At the PET-OMat-S (machine-learned potential) level, hexagonal MgZnO$_2$ (P-6m2) (at 3 GPa) shows a mean lattice thermal conductivity at 300 K of 27.57 W/(m K), a lattice thermal conductivity across the c axis at 300 K of 22.00 W/(m K), a lattice thermal conductivity along the c axis at 300 K of 38.72 W/(m K) and a mean lattice thermal conductivity at 300 K with a single isotope of each element of 28.74 W/(m K).

At the PET-OMAD-S (machine-learned potential) level, HfNiP (P-6m2) (-2.4% biaxial strain in the (0001) plane) shows a volume of 14 Å³ per atom.

According to LDA, CsK2RbAu2P2 (Pm) (-2% biaxial strain in the (001) plane) has a computed band gap of 0.8 eV.

At the SevenNet-0 (machine-learned potential) level, tetragonal Hf$_4$ZnCu (P4/mmm) shows a lowest optical phonon at the zone centre (negative if imaginary) of 48.35 cm⁻¹.

According to r2SCAN, monoclinic Cu$_3$In$_2$FeS$_6$ (C2) (remark: not the ground state; doubtful: it includes the strain energy of another functional's geometry) has a formation energy of -0.6 eV per atom.

At the vdW-DF3-opt1 level, monoclinic Sr$_4$AsSbBr$_2$ (P2/m) shows a formation energy of -1.7 eV per atom.

According to SevenNet-l3i5 (machine-learned potential), Rh3Cd2Sb (P-3m1) has a formation energy of -0.2 eV per atom.

According to PET-OMAD-S (machine-learned potential), rhombohedral LiRhSe$_2$ (R-3m) has an elastic constant C44 of 17.69 GPa, a Poisson's ratio (Hill average) of 0.324, a longitudinal speed of sound in a polycrystal of 3.894 km/s, a transverse speed of sound in a polycrystal of 1.988 km/s and an elastic Debye temperature of 254.5 K.

According to PBEsol, trigonal PbSn$_2$Se$_2$Te (P3m1) has a formation energy of -0.4 eV per atom.

At the MACE-MPA-0 (machine-learned potential) level, orthorhombic Y$_2$AgGe (Amm2) shows a volume of 24 Å³ per atom.

At the HSE06 level, rhombohedral PtZnF$_6$ (R-3) (on the lattice of PtHgF6) shows a computed band gap of 3.9 eV.

According to LDA, Ag2PbSiS2Se2 (#42) has an electron effective mass of 0.34 electron masses.

At the HSE06 level, rhombohedral HfCoNiSi$_3$ (R3m) (+1% biaxial strain in the (0001) plane, other dimensions held) shows a density of states within about 0.2 eV of the Fermi level of 0.261 states/eV per atom, an energy relative to the unstrained cell of 3.383 meV/atom and a mean in-plane stress, positive in tension of 3.733 GPa.

At the PBEsol level, tetragonal MgCd$_4$Te$_5$ (I-4m2) shows a bulk modulus of 40 GPa.

According to PET-OMat-S (machine-learned potential), VMoN2 (Amm2) has a formation energy of -0.9 eV per atom.

According to HLE16, tetragonal Cs$_2$BaCl$_4$ (I4/mmm) has a mean electronic relative permittivity of 1.996, a long-wavelength refractive index (mean over directions) of 1.413 and a birefringence (extraordinary less ordinary index) of 0.025.